Calculated properties

formula & space group & system & theory & remark & result \\
\hline
Sr2PdZnAl6 & R-3 & Pb substituting for Al, 1 in 24 & r²SCAN & - & D(E) averaged from about 0.4 eV below to about 0.4 eV above E$_F$ 0.284 states/eV per atom \\
triclinic Bi3 Ca2 Zn2 & #2 & - & r²SCAN+rVV10 & doubtful: the average over energy may be far from the value at the Fermi level itself, and can even change the other way & D(E) averaged from about 0.4 eV below to about 0.4 eV above E$_F$ 0.116 states/eV per atom \\
hexagonal In1 N1 Ti2 & #194 & Ba$_{\mathrm{Ti}}$ defect, substitution level 1/16 & GGA-PBEsol & - & D(E) averaged from about 0.4 eV below to about 0.4 eV above E$_F$ 0.570 states/eV per atom \\
tetragonal As4 Ca2 Co1 Ni3 & #115 & Ni$_{\mathrm{i}}$[0] defect, supercell size: 30 atoms & GGA-PBEsol & - & D(E) averaged from about 0.4 eV below to about 0.4 eV above E$_F$ 0.560 states/eV per atom; spin polarization near the Fermi level -12.70 %; total magnetic moment per cell 3.828 Bohr magnetons; maximum spin magnetic moment on a single atom 0.936 Bohr magnetons \\